| Crystal | Symmetry | Case | Functional | Result |
|---|---|---|---|---|
| BaThPd2P2(0001) | P-3m1 | - | RPBE | H adsorption energy (RPBE) -0.35 eV |
| CuAu4Ga | Cmmm | - | r2SCAN | formation enthalpy -0.08 eV/atom |
| ZrRh | Cmcm | (111) surface | r2SCAN | work function 3.76 eV |
| Sr2RhZn | R3m | - | r2SCAN | average volume per atom 32.5 Å³ per atom |
| Ca7CdZn8O16 | Cm | - | r2SCANh | total magnetic moment per atom 0.00 μB per atom |
| Cu2Ge3O8 | C2/m | (100) surface | r2SCAN | r2SCAN E_ads(H2, molecular) -0.10 eV |
| Zr15RuO32 | P1 | - | r2SCAN | average volume per atom 11.2 Å³ per atom |
| InAlO2 | Pna21 | - | r2SCAN | ρ_calc 4.99 g cm⁻³; E_compound − E_competing phases 202 meV atom⁻¹; energy of cohesion 5.17 eV/atom |
| Ni5ZrO4(BO3)2 | Pmc21 | neutral O vacancy | r2SCAN+U | change in net spin moment caused by a single vacancy 0.00 μ_B |
| Bi8Al16Se31S | P1 | - | HSEsol | average volume per atom 26.6 Å³ per atom |
| Ta2N | P-31m | (20-21) surface | r2SCAN+rVV10 | E_surf 3.30 J m⁻² |
| GaHf4N3(10-12) | P63/mmc | - | r2SCAN | work function 3.25 eV |
| defect chalcopyrite manganese gallium selenide(103) | - | - | r2SCAN | E_surf 0.54 J m⁻² |
| Cr3Si-type Mo3Sn | - | - | PBEsol | ρ_calc 10.41 g cm⁻³; E_compound − E_competing phases 33 meV atom⁻¹; electronic DOS g(EF) 0.57 per eV per atom |
| CeTe2S | Cmcm | - | r2SCAN+rVV10 | average volume per atom 28.1 Å³ per atom |
| Pr3TaO4Br6 | P63/m | - | r2SCAN+rVV10 | average volume per atom 22.1 Å³ per atom |